Compound	Space group	Case	lab value	Method	Result
Ir2Cd3	P-3m1	on the lattice of Ir2In3	-	r²SCAN	lowest optical phonon at the zone centre (negative if imaginary) 75.75 cm⁻¹
In1 Pd1 Sb1	P4/nmm	-	-	PBEsol	lowest optical phonon at the zone centre (negative if imaginary) 69.11 cm⁻¹; resistivity from phonons at 300 K (in the basal plane) 17.32 μΩ cm; resistivity from phonons at 300 K (along c) 29.95 μΩ cm; electron-phonon coupling constant λ 0.598; electrons' mean free path at 300 K 6.502 nm
ordered Cs₀.₅Rb₀.₅BiS₂	C2	-	-	r²SCAN	lowest optical phonon at the zone centre (negative if imaginary) 31.17 cm⁻¹
w-boron nitride	P6₃mc	+1% isotropic strain within the (112̄0) plane	unstrained BN (h-BN, P63/mmc): thermal conductivity 390 W/(m K) (in the basal plane, 298 K); unstrained BN (hexagonal, P63/mmc): thermal conductivity 3 W/(m K) (along c, approximate value); unstrained BN (phase not stated): thermal conductivity 60 W/(m K) (ceramic, 298 to 373 K)	PBEsol	lowest optical phonon at the zone centre (negative if imaginary) 465.8 cm⁻¹; mean lattice thermal conductivity at 300 K 636.3 W/(m K); lattice thermal conductivity across the c axis at 300 K 655.5 W/(m K); lattice thermal conductivity along the c axis at 300 K 597.9 W/(m K); mean lattice thermal conductivity at 300 K with a single isotope of each element 1203 W/(m K)
In3Ga2B2As7	R3m	on the lattice of In3Ga2B2P7	-	PBEsol	lowest optical phonon at the zone centre (negative if imaginary) 15.59 cm⁻¹
KTiO3	C2/m	-	-	HSE06	lowest optical phonon at the zone centre (negative if imaginary) -59.47 cm⁻¹
F6 Li1 Ru1	R3̄	-	-	PET-OMat-S (machine-learned potential)	lowest optical phonon at the zone centre (negative if imaginary) 65.67 cm⁻¹
Be2 Se2 Te1 Zn1	I4̄m2	-	-	PBEsol	lowest optical phonon at the zone centre (negative if imaginary) 79.94 cm⁻¹; mean electronic relative permittivity 7.030; long-wavelength refractive index (mean over directions) 2.651; birefringence (extraordinary less ordinary index) 0.014